Calculated properties

compound, space group, theory, static ε_r, expt.
trigonal Ca₃Mg₂Cu₂Sb₄, #164, r2SCAN and r2SCAN+rVV10, 18.0, -
tetragonal AgIn₅Se₈, #111, r2SCAN and r2SCAN+rVV10, 11.2, -
orthorhombic Rb₂PrCl₅, #62, r2SCAN and r2SCAN+rVV10, 6.2, -
cubic K₈SnSb₄, #227, r2SCAN and r2SCAN+rVV10, 8.8, -
rhombohedral Mg₂FeSbO₆, #146, r2SCAN+U and HSE06, 12.9, -
TlAgS, Pnma, DFT-r2SCAN, 29.6, -
monoclinic Ca₂HfSnN₄, #10, DFT-r2SCAN, 45.0, -
rhombohedral CsCa(NO₂)₃, #146, DFT-r2SCAN, 5.0, -
monoclinic MgWO₄, #13, DFT-r2SCAN, 10.5, "static permittivity = 18 (298 K, eps22 component, 5-500 kHz)"
Cd2ZnS3, Imm2, DFT-r2SCAN, 9.1, -
hexagonal MoBr₃, #193, r2SCAN+U+rVV10 and HSE06, 5.1, -
half-Heusler TiPdSn, F-43m, DFT-r2SCAN, 27.3, -
BaAl4O7, Pmn21, DFT-r2SCAN, 10.6, -
MoTe2O7, P21/c, DFT-r2SCAN, 16.1, -
PtBe5, F-43m, DFT-r2SCAN, 31.3, -
CrTaNbO6, P42nm, PBEsol+U, 27.1, -